Simulation summary

[Ga(OH)(H₂O)₅]²⁺ in aqueous solution, octahedral, spin multiplicity 1; B3LYP-D4/C-PCM with no outer waters; r(Ga-OH): 1.846 Å; shortest Ga–OH2 bond length: 2.036 Å; longest Ga–water bond distance: 2.051 Å